First-principles data

compound; symmetry; system; method; remark; result
gaseous PClBr2; -; name: dibromochlorophosphine; binary-encounter-Bethe (BEB) theory on G0W0 levels//ωB97X-D3(BJ); not checked against measurements; electron energy at the ionization cross section maximum 62 eV
uncovered, distorted (100) face of TaN in its cubic phase; -; "surface Ta atom (bonded to 5 N, and to C of the adsorbate; 0.6 Å below the adsorbate-free surface's top heavy atom; one of 2 alike) beside reacted CF (split into C (on N and Ta) and F (on Ta)), adsorption density 0.65 nm⁻²"; PBEsol ΔSCF on r²SCAN+rVV10 geometries; "its lab check passed, but had no case like this; the thin slab distorts; the surface is metastable, as it has a lower form; the slab is probably too thin, so it may be 0.4 eV off; its calibration, in a metal, may not carry over; other products may be lower"; Ta 4f7/2 binding energy (referenced to the Fermi level, calibrated to one measured line) 23.79 eV
gas-phase reaction in which the acetylacetonate complex Ir(acac)(CO)2 oxidatively adds GeH4 to afford IrH(GeH3)(acac)(CO)2; -; acac: acetylacetonate; PW6B95-D3(BJ)//ωB97X-D3(BJ); the same calculation in ωB97M-V missed its lab check on activation energies; H(TS) − H(separated reactants) at 298 K on the singlet (S = 0) surface 72.4 kJ/mol
ZnO (wurtzite), Ca content 8.33% of cation sites; -; +2% biaxially strained (0001) film, disorder represented by a single Zn44Ca4O48 SQS, concerted polarization flip through the flat-layered hexagonal structure; r²SCAN; "the same calculation in r2SCAN+rVV10 missed its lab check; real films switch at far lower fields"; "homogeneous-switching coercive field from the path's steepest slope, forward 17.4 MV/cm; E_c (intrinsic, max. path slope, backward) 17.4 MV/cm"
a-Ga-Zn-O (cation ratio Ga:Zn = 5:1); -; "O atom (bonded to 3 Ga; to 3 Ga and 1 Zn without the defect; 2.61 Å from the defect) at an O vacancy holding two H (charge +2; as one H on metal and a hydroxyl; the missing O was bonded to 3 Ga; nearest metals Ga at 1.6 Å, Ga at 2.6 Å, Ga at 3.0 Å, Ga at 3.3 Å and Ga at 3.3 Å)"; r²SCAN; "such values missed their lab check; a learned potential made the glass"; "¹⁷O quadrupolar coupling constant C_Q 5.80 MHz; EFG asymmetry parameter η 0.29"
the reaction SiHCH2CHCH2* → SiCH2CHCH2* + H* on Ni/Si-terminated NiSi(010) (axes b < a < c); -; -; rev-vdW-DF2; -; "transition-state Si–H bond length for the bond being broken 1.82 Å; ν_imag of the transition state (magnitude, slab frozen) 639 cm⁻¹; transition-state net Bader charge of the adsorbate -1.17 e; zero-point energy contribution to the forward activation barrier -0.11 eV"
amorphous In-Ga oxide (In:Ga = 1:5); -; "O atom (bonded to 1 In and 2 Ga; to 1 In and 3 Ga without the defect; 2.86 Å from the defect) at interstitial H (charge +1; as a hydroxyl; nearest metals Ga at 2.3 Å, Ga at 2.5 Å, Ga at 2.7 Å, In at 2.9 Å and In at 3.1 Å)"; LAK on r²SCAN geometries; "such values missed their lab check; a learned potential made the glass"; ¹⁷O quadrupolar coupling constant C_Q 4.79 MHz
gas-phase dissociative ionization e⁻ + Co(EtCp)H → Co(EtCp)⁺ + H + 2 e⁻; -; -; CCSD(T)//ωB97X-D3(BJ); not checked against measurements; 0 K thermochemical threshold energy 9.58 eV
layered hexagonal GaN doped with 33.3 cat% Lu, held flat; -; epitaxial constraint: wurtzite-phase (0001), biaxial strain +3%, single quasirandom configuration, Ga32Lu16N48; r²SCAN; not checked against measurements; ΔE relative to the wurtzite film 218.5 meV per formula unit
SiH4* scission to SiH3* + H* on Si-terminated IrSi (011) (axis convention b < a < c) precovered by 8.9 Cl nm⁻²; -; supercell area of 1.57 nm²; rev-vdW-DF2; not checked against measurements; ΔE_r (each adsorbed species calculated separately) -1.58 eV
amorphous In-Ga-Zn-O (In:Ga:Zn = 3:1:2); -; "Zn atom (bonded to 4 O; 3.42 Å from the defect) at an O vacancy (charge +2; the missing O was bonded to 2 In, 1 Ga and 1 Zn; nearest metals In at 1.9 Å, Ga at 2.0 Å, In at 2.6 Å, In at 2.9 Å and Zn at 3.2 Å)"; r²SCAN; "not checked against measurements; a learned potential made the glass; includes a lasting rearrangement of the glass; without the cell's charged background, about 0.2 eV higher per unit of positive charge; with the core hole its sign may differ"; "initial-state contribution to the Zn 1s binding energy shift from the average over Zn atoms in the defect-free film 0.11 eV; Zn 1s BE shift (initial state only, same atom, defective minus pristine) -0.02 eV"
monoclinic ZrO2; P21/c; Tc on Zr's site, charge +2, spin 1/2, about C1 symmetry; HSE06; -; "combined contribution of all oxygen atoms to the net spin magnetisation 0.18 electrons; combined contribution of all technetium atoms to the net spin magnetisation 0.81 electrons; combined contribution of all zirconium atoms to the net spin magnetisation 0.02 electrons"
Si(111), with one OH on each top Si atom; -; ordered monolayer of the aminosilane C16H37NSi (O-H* + R-SiMe2(NMe2) → O-SiMe2R* + HNMe2, R = dodecyl), molecules packed at 2.23 per nm², 2 to a cell; rev-vdW-DF2; not checked against measurements; "ΔE_rxn per molecule (vs uncoated surface + gas, negative if favourable) -1.55 eV; SAM formation energy per area vs the unfunctionalized surface and gas-phase precursor (favorable when negative) -3.5 eV/nm²"
substitutional B at a Si site of the coincidence interface joining Si-terminated CoSi2(111) to N-terminated wurtzite AlN(000-1); -; solute coverage 1 atom per 1.10 nm², 9:13 coincidence cell, 13.9° rotation, AlN strained 0.7% and 0.7%; r²SCAN; "this method missed its lab check; an idealized interface, with no sites tried inside the AlN; the conductor would break within itself first; includes a transfer of charge that parted faces wouldn't have"; "solute-induced change in the work of separation per solute atom in the Rice-Wang model, solute on the AlN side after fracture (negative = embrittling) -2.60 eV; W_sep(segregated) − W_sep(clean) per unit area, solute on the AlN fracture surface -0.38 J/m2"
gaseous Sc(vinyl)3⁺; -; doublet, rearranged, cation of: trivinylscandium; ωB97X-D3(BJ); -; "charge on the Sc atom from Hirshfeld population analysis (HPA) 0.75 e; Hirshfeld atomic spin population of scandium 0.38"
InGaZnO4 (amorphous); -; "O atom (of a hydroxyl; neighbours In at 2.10 Å (which has 6 O), In at 2.14 Å (5 O); H at 0.995 Å; 1.0 Å from the defect) at interstitial H (charge +1; as a hydroxyl; nearest metals Zn at 2.6 Å, In at 2.6 Å, Ga at 2.6 Å, In at 2.7 Å and Zn at 2.8 Å), convolved with a 1 eV broadening function, energies calibrated on the observed peak of ZnO"; LAK with a full core hole on r²SCAN geometries; "not checked against measurements; a learned potential made the glass; includes a lasting rearrangement of the glass"; "O K-edge σ_abs at peak 1 of 3 0.75 Mb; O K-edge XANES peak height (absolute cross section, 2nd of 3 peaks) 1.39 Mb; photoabsorption cross-section σ at the 3rd of 3 O K-edge peaks 0.41 Mb"
MFM capacitor at V = 0 (film: Pca21 ZrO2 (111), both electrodes: Ru (0001)); -; 6 cation planes thick, hcp Ru strained to fit the film, abrupt single-domain model, polarization counted from cubic fluorite, with 1/2 O removed for each outermost cation at its top interface, polarized away from the top interface, planes counted from the interface that the polarization points away from; r²SCAN+rVV10; not checked against measurements; "out-of-plane polar shift between the cation and anion sublattices at cation layer 2 0.19 Å; out-of-plane polar shift between the cation and anion sublattices at cation layer 3 0.20 Å; out-of-plane polar shift between the cation and anion sublattices at cation layer 4 0.20 Å; out-of-plane polar shift between the cation and anion sublattices at cation layer 5 0.19 Å; out-of-plane polar shift between the cation and anion sublattices at cation layer 6 0.25 Å"
α-cristobalite SiO2(101) surface with a single-silanol density of 4.9 nm⁻²; -; "reaction O-Ta(NMe2)4* + O3 → O-Ta(NMe2)3(NMeCH2-OOOH)* (oxidant's insertion; following O-H* + Ta(NMe2)5 → O-Ta(NMe2)4* + HNMe2; the grafted Ta is bonded to one O of the surface), 1.63 nm² supercell"; RPBE//r²SCAN+rVV10; "not checked against measurements; an electron probably moves on adsorption; the surface has already gained unpaired spins"; adsorption energy before reaction (negative if bound) -0.79 eV
bare (110) facet of InAs; -; etch step COF2(g) → COF (on 1 As) + F (on 1 In) (COF2 breaking its C-F bond), 1.57 nm² supercell; rev-vdW-DF2//r²SCAN+rVV10; "not checked against measurements; a higher saddle may lie on the way; the path starts from an adduct; the saddle covers only a later part of the step"; "activation energy from the adsorbed state 0.59 eV; transition-state energy relative to the separated reactants 0.26 eV; largest cumulative energy rise between any state and a later one on the reaction pathway 0.59 eV"
bare wurtzite ZnO(10-10); -; "C atom (in C6H18N3Sn; bonded to 3 H and N; one of 6 alike) of the adsorbed product of the step Sn(NMe2)4 → Sn(NMe2)3* + NMe2*, coverage 0.75 per nm²"; r²SCAN on r²SCAN+rVV10 geometries; the product may have lower forms; "Bader effective charge of carbon in the ground state 0.42 e; final-state Bader charge of C, including the core-hole charge -0.74 e; Bader electron gain ΔN of the adsorbate in response to core ionization (overestimates the transferred charge) 0.21; CLS_max − CLS_min for C 1s over like atoms (initial state) 0.48 eV"
AlP (space group F-43m) doped with Si to 1.5×10²¹ cm⁻³ (6.25% substitution of Al); -; periodic charge-neutral doping, pristine r2SCAN lattice constants; r²SCAN; not checked against measurements; SOC correction to E_F − E_C in a rigid-band model of the pristine host at equal electron density 0.000 eV
Si0.5Ge0.5(100)-(2×1), with one H on each dimer atom, then modified (added HCl: 4.9 per nm²); -; recoil ejection of SiHCl2 from the surface, kick along the outward normal to the group SiHCl2 as a whole, which has 1 Si-Ge bond to the surface and whose Si lies 2.42 Å below the highest atom, 1.22 nm² cell at 0 K, one trajectory after a recoil of 2.918 eV; r²SCAN molecular dynamics; may be off, as the trajectory didn't conserve energy well; "upward displacement of the SiHCl2 after 22.79 fs 0.520 Å; upward displacement of the SiHCl2 after 49.19 fs 1.04 Å; upward displacement of the SiHCl2 after 82.19 fs 1.52 Å; upward displacement of the SiHCl2 after 132.79 fs 2.00 Å; upward displacement of the SiHCl2 after 220.79 fs 2.50 Å; upward displacement of the SiHCl2 after 352.79 fs 3.00 Å"
monoclinic HfO2; P2_1/c, no. 14; (V_O + C_O) complex, at O sites with 4 Hf neighbors (average 2.20 Å) and 3 Hf neighbors (average 2.08 Å), spin moment 0 μB in the 0 charge state and 1 μB in the -1 charge state; DD-r²SCAN; -; "trap level E_t − E_v (0/1-) 4.98 eV; trap depth E_c − E_t (0/1-) 1.60 eV"
amorphous In-Zn oxide (In:Zn = 2:1); -; "O atom (bonded to 3 In; 2.78 Å from the defect) at an O vacancy holding one H (charge -1; as H on metal; the missing O was bonded to 2 In and 1 Zn; nearest metals In at 1.4 Å, In at 2.0 Å, Zn at 3.1 Å, Zn at 3.2 Å and In at 3.7 Å)"; HSE06 on r²SCAN geometries; "such values missed their lab check; a learned potential made the glass; metals trap two of the electrons, and in HSE06 such forms are almost never as stable as charge +1; includes a lasting rearrangement of the glass"; ¹⁷O quadrupolar coupling constant C_Q 5.78 MHz
amorphous In-Ga-Zn-O (In:Ga:Zn = 2:3:1); -; "interstitial H (charge 0; as H on metal; nearest metals Zn at 1.9 Å, Zn at 1.9 Å, In at 2.8 Å, In at 3.0 Å and Ga at 3.2 Å)"; HSE06; "not checked against measurements; a learned potential made the glass"; energy of this form relative to the mean of the charge states either side, positive when it is never stable, counting only the hydride at -1 2.67 eV
cubic Y2O3; -; (H_i + Zr_Y) complex, charge -1, spin 1/2, on the Y site with 6 O at a mean 2.28 Å, about C1 symmetry, nucleus: H with 4 Y at 2.28 to 2.35 Å and 5 O at 2.53 to 2.60 Å, part of the defect, 4.43 Å from the atom with the most spin; DD-PBE0 on HSE06 geometries; -; "A_iso(¹H) -0.04 MHz; ¹H anisotropic hyperfine constant b (A∥ = a + 2b) 0.54 MHz; net unpaired spin inside the atomic Voronoi polyhedron 0.000 electrons"
α-Al2O3; R-3c; vanadium (V, which isn't a vacancy) on Al's site, charge -1, spin 3/2, about C3 symmetry; HSE06; -; "combined contribution of all aluminum atoms to the net spin magnetisation 0.05 electrons; combined contribution of all oxygen atoms to the net spin magnetisation 0.30 electrons; combined contribution of all vanadium atoms to the net spin magnetisation 2.65 electrons"
H interstitial in amorphous In-Ga-Sn-O (In:Ga:Sn = 4:1:1); -; Fermi energy at E_C, chemical potential set by ½H2; DD-PBE0; "a learned potential made the glass; not checked against measurements"; "sample-to-sample standard deviation of the lowest-energy-site formation energy, charge state +1 0.08 eV; sample-to-sample spread (1σ) in the formation energy at the most stable site for charge -1, taking only the hydride form for charge -1 0.19 eV"
wurtzite GaN; -; (N_i + B_Ga) complex, q = +2, point group Cs; RPBE at r²SCAN's lattice; -; "average distance between the defect N atom and 2 neighboring N atoms 1.402 Å; average B–N bond length over 3 bonds to the defect B 1.462 Å"
the reaction Rh(CH2CHCH2)3* → Rh(CH2CHCH2)2* + CH2CHCH2* on Rh(211) precovered with 7.9 NH per nm²; -; 1.78 nm² cell; rev-vdW-DF2; "this method missed its lab check on clean surfaces' barriers; the clean surface's value is doubtful"; transition-state destabilization relative to the clean surface, both energies referenced to the gas (positive = less stable) 2.55 eV
elementary step AlCl2* → AlCl* + Cl* on the Al/Cu-terminated θ-CuAl2(101) surface; -; -; RPBE//rev-vdW-DF2; this method puts whole depositions too far uphill; ΔE_r (each adsorbed species calculated separately) -0.15 eV
polar Pca2₁ ZrO2 containing Mg on 6.25% of cation sites together with compensating O-site vacancies on 3.12% of O sites; -; (001) film, 0% biaxial strain, Zr30Mg2O62 SQS cell, homogeneous polarization switching via Pbcm with O crossing the cation planes; HSE06 on r²SCAN+rVV10 geometries; "not checked against measurements; the polar phase is strongly distorted; includes an atom's hop to another site"; ferroelectric switching barrier 160.1 meV per formula unit